{"formula": "2×1-reconstructed Si(100) with both atoms of each dimer terminated by one H apiece", "case": "reaction Ru(dmbd)(CO)3 → Ru(dmbd)(CO)2* + CO (Ru(dmbd)(CO)3 = tricarbonyl(2,3-dimethylbutadiene)ruthenium), lateral cell area 1.18 nm², under 10 Pa of gas", "xc": "transition-state theory on rev-vdW-DF2//r²SCAN+rVV10", "remark": "this method missed its lab check on sticking probabilities; with estimated vibrations", "log10 of the net rate per site in s⁻¹, ignoring competing reactions (150 °C)": -14.3, "log10 of the net rate per site in s⁻¹, ignoring competing reactions (250 °C)": -11.6, "log10 of the net rate per site in s⁻¹, ignoring competing reactions (350 °C)": -9.7, "log10 of the net rate per site in s⁻¹, ignoring competing reactions (450 °C)": -8.3}
{"formula": "Cu2O(100) with 5.6 bridging OH per nm² (a model of copper's native oxide)", "case": "reaction O-H* + HfCl4 → O-HfCl3* + HCl at a full inhibitor layer of 3-hexyne (bound by hexyne + H* → C6H11*; 2.8 per nm²), less one molecule per cell,, 1.43 nm² cell, gas at 10 Pa", "xc": "transition-state theory on HSE06-D3(BJ)//r²SCAN+rVV10", "remark": "not checked against measurements; an unconfirmed saddle; other bonds change too; with estimated vibrations", "log10 of the net rate per site in s⁻¹, ignoring competing reactions (150 °C)": 4.2, "log10 of the net rate per site in s⁻¹, ignoring competing reactions (250 °C)": 4.1, "log10 of the net rate per site in s⁻¹, ignoring competing reactions (350 °C)": 4.1}